DFT results

r²SCAN+rVV10 gives rock salt Al0.75Sc0.25N with Mg on 2.08% of the cation sites and Zr on 2.08% of the cation sites (stress-free, one quasi-random Al34Sc12ZrMgN48 cell) a volume per cation site of 18.41 Å^3.

r²SCAN+rVV10 predicts that Ca-substituted polar orthorhombic Hf₀.₅Zr₀.₅O₂ with Ca on 6.25% of cation sites and 3.12% of the O sites vacant to compensate it (uniform switching with polar-spacer interchange, (001) film, ε_biax = -2%, one quasirandom Hf₁₅Zr₁₅Ca₂O₆₂ cell) has a VTS per cation of 32.91 Å^3 and a calculated band gap (at the transition state) of 4.12 eV.

r²SCAN+rVV10 predicts that Zn/Si co-substituted GaN in the layered hexagonal phase, kept flat, with cation-site fractions of 8.33% and 8.33%, respectively (on a wurtzite-phase (0001) template at -2% epitaxial strain, single quasirandom Ga₄₀Zn₄Si₄N₄₈ supercell) has a volume per cation site of 22.19 Å^3, a lattice constant ratio (c/a) of 1.722 and a mean biaxial stress (tension positive) of -24.2 GPa.

r²SCAN+rVV10 predicts that non-polar orthorhombic (Pbcn) Hf0.5Zr0.5O2 with Se on 3.12% of the anion sites (fully relaxed, single Hf₁₆Zr₁₆O₆₂Se₂ SQS) has a volume per cation site of 37.39 Å^3.

r²SCAN+rVV10 predicts that polar Pca2₁ HfO₂ with cation-site fractions of 6.25% Al and 6.25% Nb (0% biaxially strained (001) film, disorder represented by a single Hf₂₈Al₂Nb₂O₆₄ SQS, concerted polarization flip via Pbcm as the oxygens pass between cations from one side of their plane to the other) has a VTS per cation of 32.01 Å^3 and a calculated band gap (at the transition state) of 3.63 eV.

r²SCAN+rVV10 predicts that rock salt AlN with Li on 8.33% of the cation sites and P on 8.33% of the cation sites (stress-free, one quasi-random Al40Li4P4N48 cell) has a volume per cation site of 16.27 Å^3.

r²SCAN+rVV10 predicts that Mg-substituted polar orthorhombic Hf₀.₅Zr₀.₅O₂ with Mg on 6.25% of cation sites and 3.12% of the O sites vacant to compensate it (uniform switching with polar-spacer interchange, (111) film, ε_biax = +2%, one quasirandom Hf₁₅Zr₁₅Mg₂O₆₂ cell) has a VTS per cation of 34.03 Å^3 and a calculated band gap (at the transition state) of 4.23 eV.

r²SCAN+rVV10 gives antipolar orthorhombic (Pbca) ZrO2 with Ba on 6.25% of the cation sites and W on 6.25% of the cation sites (stress-free, one quasi-random Zr28Ba2W2O64 cell) a volume per cation site of 34.45 Å^3.